rhombohedral Cl6SnZn (R-3), under biaxial strain of -1.5% in the (0001) plane; PET-OMat-S (machine-learned potential); total energy per atom referenced to zero strain 1.272 meV/atom; mean in-plane stress σ_∥ (positive = tensile) -0.568 GPa